Calculated properties

harmonic transition-state theory on optB88-vdW//rev-vdW-DF2 predicts that the reaction MoO2(CH3C(O)CHC(CH2)O)(acac)* → MoO2(acac)* + CH3C(O)CHC(CH2)O* on Mo(321) (acac: acetylacetonate) (remark: the same calculation in rev-vdW-DF2 missed its lab check on barriers; the barrier may be far too high, as the path may not begin at the reactant's lowest pose; an earlier saddle may be higher) has a log10 of the forward rate constant in s⁻¹ (200 °C) of 7.7, a log10 of the forward rate constant in s⁻¹ (300 °C) of 8.7, a log10 of the forward rate constant in s⁻¹ (400 °C) of 9.5 and a log10 of the backward rate constant in s⁻¹ (300 °C, per site at unit coverages) of -0.6.